First-principles data

Q: What does r²SCAN+rVV10 give for K4HfS4 in P-421c?
A: The V/N is 30.2 Å³ per atom.

Q: What does rev-vdW-DF2 give for aurous chloride (AuCl) in Cmcm?
A: The V/N is 25.0 Å³ per atom.

Q: What does r²SCAN+rVV10 give for RuRb2Br4F2 in I4/mmm?
A: The V/N is 28.0 Å³ per atom.

Task: estimate the PBE0 result for Zr3Sm2Sr2F22 in C2/m.
Answer: V/N 20.2 Å³ per atom